## Ga3BP4 [I-42m], at 12 GPa
DFT (r2SCAN) results
(V − V0)/V0: -9.169 %

## TaNb2SiC4 [P3m1], P3m1 order with 30% unlike pairs
hybrid DFT (HSE06) results
computed band-gap energy: 0.00 eV

## C6H4BrNO [P2_1], 8 GPa
HSE06+D3 results
largest C–ligand distance in the first coordination shell: 1.401 Å
(V − V0)/V0: -28.97 %

## O16SeSr2TeV4 [C2/m], uniaxially strained by +0.5% along [100]
MACE-MPA-0+D3(BJ) (machine-learned potential) results
E_strain: 0.058 meV atom⁻¹
σ (uniaxial, tension positive): 0.241 GPa

## ordered Mo0.75W0.25Te2 [Imm2], (010) in-plane biaxial strain of +1.5%
rev-vdW-DF2 results
computed band-gap energy: 0.66 eV

## Ba3FeO9Ta2 [P-3m1], (0001) in-plane biaxial strain of -3%
r2SCAN+rVV10 results
largest atomic spin magnetic moment: 3.670 μ_B
E_strain: 26.18 meV atom⁻¹
⟨σ∥⟩ (tension positive): -10.79 GPa

## Cr2N4TaW [P3]
DFT (PBEsol) results
formation energy from the elements: -0.60 eV/atom

## AsIn7P2Sb4 [R3m]
PET-OMAD-S (machine-learned potential) results
frequency of the lowest Γ-point optical mode (negative values denote imaginary frequencies): 20.44 cm-1